Computed values

GGA-PBEsol predicts that the (100) surface of tetragonal Na$_{5}$HCl$_{4}$ [I4/mmm] (film thickness 7.8 Å) has a calculated bandgap energy of 3.35 eV.

HSE predicts that a (110)-oriented film of MgScRhPd (film thickness ~11 Å) has a calculated bandgap energy of 0.00 eV.

HSE gives orthorhombic CsMgZn$_{3}$As$_{3}$ [Pmm2] a calculated bandgap energy of 1.00 eV.

HSE predicts that YPdGe2 [Cmcm] has a calculated bandgap energy of 0.00 eV.

HISS predicts that the (110) surface of tetragonal NbRuCu [I4mm] (film thickness 9.1 Å) has a calculated bandgap energy of 0.00 eV.

HSEsol+SOC gives tetragonal Ba$_{2}$LaAu [P4mm] a calculated bandgap energy of 0.00 eV.

M08-SO predicts that cubic Li$_{4}$V$_{4}$Os$_{4}$Sn$_{3}$Pb [P$\bar{4}$3m] has a calculated bandgap energy of 2.88 eV.

r²SCAN gives a (0001)-oriented film of Cu$_{2}$Sn$_{3}$ (approx. thickness 13 Å, Sb instead of the outermost Sn) a calculated bandgap energy of 0.00 eV.

SCAN gives orthorhombic Pb$_{3}$CdSSe$_{3}$ [Imm2] a calculated bandgap energy of 1.01 eV.

TASK predicts that chalcopyrite BeGeAs$_{2}$ has a calculated bandgap energy of 1.25 eV.

HSE03 gives the (110) surface of tetragonal Mg$_{4}$Pd$_{5}$Au [P4/mmm] (film thickness 6.8 Å) a calculated bandgap energy of 0.00 eV.

OFR2 predicts that orthorhombic Cu$_{6}$BiSbSe$_{8}$ [Amm2] has a calculated bandgap energy of 0.00 eV.

GGA-PBEsol gives the (10$\bar{1}$0) surface of trigonal MgY$_{2}$Rh$_{3}$ [P$\bar{3}$m1] (film thickness 12.1 Å) a calculated bandgap energy of 0.00 eV.

HSE gives triclinic Fe$_{3}$Pt$_{2}$Ni$_{2}$ [P$\bar{1}$] a calculated bandgap energy of 0.00 eV.

HSE gives hexagonal TaAgS$_{2}$ [P6$_{3}$/mmc] a calculated bandgap energy of 0.00 eV.

r²SCAN predicts that the (100) surface of AuAl [I4/mcm] (13.1 Å film) has a calculated bandgap energy of 0.00 eV. In experiments on bulk AuAl (monoclinic B31, P21/m), the band gap is 0 eV (metallic, no gap).

HSE predicts that orthorhombic VPd [Pnma] has a calculated bandgap energy of 0.00 eV.

mTASK predicts that the (010) surface of orthorhombic ordered Ga$_{0.2}$Al$_{0.8}$P$_{0.8}$As$_{0.2}$ [Imm2] (film thickness 9.7 Å) has a calculated bandgap energy of 1.79 eV.

PBEsol+DMFT predicts that a (010)-oriented film of CrPt$_{5}$ (approx. thickness 12 Å, Ni instead of the outermost Pt) has a calculated bandgap energy of 0.00 eV.

GGA-PBEsol gives rhombohedral MgHfO$_{3}$ [R$\bar{3}$] a calculated bandgap energy of 5.09 eV.

HSE gives monoclinic WRh$_{2}$ [P2$_{1}$/m] a calculated bandgap energy of 0.00 eV.

LAK predicts that rhombohedral CdAlAsSe [R3m] has a calculated bandgap energy of 2.04 eV.

HSE gives the (110) surface of Sr2CaMg3 [P4/mmm] (5.7 Å film) a calculated bandgap energy of 0.00 eV.

HSEsol predicts that tetragonal La$_{8}$Zn [I4/mmm] has a calculated bandgap energy of 0.00 eV.